Task: estimate the DFT (r2SCAN) result for monoclinic Hf$_{5}$ZrC$_{6}$ (space group #12).
Answer: magnetic moment 0.00 μB/atom

Q: What does DFT (r2SCAN) give for a (0001)-oriented rhombohedral Hf$_{6}$Al$_{7}$ surface (space group #166) (remark: on the Hf side of (0001), next to Hf)?
A: The r2SCAN H$_{2}$* dissociation barrier is 0.18 eV, the E$_{FS}$(H$_{2}$ dissociation, adjacent fragments, r²SCAN) is -0.71 eV and the r2SCAN transition-state energy for H$_{2}$ dissociation is -0.23 eV.

Task: estimate the evGW0 from r²SCAN result for tetragonal Rb$_{2}$CdSnTe$_{4}$ (space group #121).
Answer: minimum direct band gap (evGW0) 2.54 eV

Q: What does r²SCAN+rVV10 give for the (11-1) surface of Bi2O2(SO3) (space group P1)?
A: The semi-local DFT electron affinity (EA) is 4.35 eV and the ionization potential (semilocal DFT) is 6.79 eV.

Task: estimate the an optimally tuned hybrid (PBE-based, with a spin-orbit correction) result for pyrochlore Sc$_{2}$Ge$_{2}$O$_{7}$.
Answer: calculated smallest vertical gap minus fundamental gap at the optimally tuned hybrid level 0.10 eV

Q: What does r²SCAN+rVV10 give for orthorhombic Y$_{3}$Ga$_{5}$ (space group #62)?
A: The heat of formation is -0.76 eV per atom.

Q: What does r²SCAN+rVV10 give for monoclinic Ag$_{2}$InTe$_{3}$ (space group #9)?
A: The bulk modulus K is 46 GPa.

Q: What does DFT (r2SCAN) give for orthorhombic PrNiGe$_{2}$ (space group #63)?
A: The heat of formation is -0.78 eV per atom.

Task: estimate the r²SCAN+rVV10 result for NaSb (space group P21/c).
Answer: crystal density 4.12 g/cm^3, decomposition energy (negative if stable) -30 meV atom⁻¹ and cohesive energy (E$_{coh}$) 2.40 eV per atom
As measured, it has a density of 4.03 g/cm³ (X-ray).

Task: estimate the a hydrogen-like model (on r²SCAN's band mass) result for Na$_\text{Cd}$ in chalcopyrite CdSnP$_{2}$ (remark: a hydrogen-like estimate).
Answer: distance of the deepest charge transition level from the closer band edge 0.03 eV and dopant acceptor ionisation energy from the valence-band edge 0.03 eV

Task: estimate the r²SCAN+rVV10 result for the (10-1) surface of Rb2Pt(CN)4 (space group P21/c).
Answer: surface formation energy 0.24 J/m²

Task: estimate the r²SCAN+rVV10 result for cubic LiHfNi$_{4}$ (space group #216).
Answer: bulk modulus K 173 GPa

Task: estimate the DFT (r2SCAN) result for the (110) surface of Ag3AsS4 (space group Pmn21).
Answer: surface formation energy 0.20 J/m²

Q: What does DFT (r2SCAN) give for double perovskite Ca$_{2}$MgWO$_{6}$?
A: The magnetic moment is 0.00 μB/atom.

Q: What does DFT (r2SCAN) give for the (001) surface of Pd3Sb2S2 (space group C2/m)?
A: The DFT-r2SCAN adsorption energy of atomic oxygen is 1.19 eV, the E$_{ads}$ of CO (r2SCAN) is -0.37 eV and the atomic oxygen adsorption energy minus CO adsorption energy from the r²SCAN meta-GGA is 1.558 eV.

Q: What does r²SCAN+rVV10 give for tetragonal MgBeSi$_{2}$P$_{4}$ (space group #82)?
A: The heat of formation is -0.43 eV per atom.

Task: estimate the DFT (r2SCAN) result for a (110)-oriented orthorhombic ZrFeIr surface (space group #74).
Answer: E$_{vac}$ − E$_{F}$ 3.87 eV

Task: estimate the DFT (r2SCAN) result for MgTaRh2 (space group P4/mmm).
Answer: crystal density 10.92 g/cm^3, decomposition energy (negative if stable) 32 meV atom⁻¹, cohesive energy (E$_{coh}$) 5.73 eV per atom and DOS(E$_{F}$) 0.70 per eV per atom

Task: estimate the DFT (r2SCAN) result for hexagonal Nb$_{4}$GaGeC$_{2}$ (space group #187).
Answer: heat of formation -0.59 eV per atom

Q: What does r²SCAN+rVV10 give for inverse perovskite Sr$_{3}$GeO (space group #62)?
A: The magnetic moment is 0.00 μB/atom.

Q: What does DFT (r2SCAN) give for monoclinic Gd$_{7}$ScNb$_{8}$O$_{32}$ (space group #5)?
A: The cell volume per atom is 12.5 Å³/atom.

Q: What does DFT (r2SCAN) give for monoclinic Rb$_{3}$YO$_{3}$ (space group #12)?
A: The cell volume per atom is 23.9 Å³/atom.

Task: estimate the DFT (r2SCAN) result for LaIr4Ge6 (space group I-42m).
Answer: heat of formation -0.53 eV per atom

Task: estimate the DFT (r2SCAN) result for Sr7ScRh8Te8O48 (space group C2).
Answer: bulk modulus K 111 GPa